Formula & Symmetry & Theory & Result \\
\hline
TlGaSSe & P-6m2, #187 & PBE+D3(BJ) & lowest optical phonon at the zone centre (negative if imaginary) 18.13 cm⁻¹ \\
InVP2Cl2 & Pm, #6 & PBE+D3(BJ) & volume 20.3 Å³ per atom \\